Calculated properties

the (100) As2 Ba1 Ir1 Ni1 surface [I-4m2, No. 119] (t_film = 4.0 Å) was studied in rev-vdW-DF2, where its work function equals 4.43 eV.
C1 Ta1 Ti1 [R3m, No. 160] was studied in HSE12, where its electronic density of states near the Fermi level (within about 0.4 eV) equals 0.386 states/eV per atom.